## Ba2RhIn in Amm2
r²SCAN results
CIELAB lightness L*: 76
CIELAB a*: 4
yellowness (b*): -2
CIELAB chroma: 4

## monoclinic HgCs2IBr3 in #11
r2SCAN+rVV10 results
m*_DOS (electrons): 0.56 mₑ
CB effective density of states at 300 K: 1.1e+19 per cm³
energy separation to the next conduction band: 0.59 eV
effective mass of holes: 2.5 mₑ
effective hole mass for density of states calculations: 3.1 mₑ
hole effective density of states (Nv) at 300 K: 1.3e+20 per cm³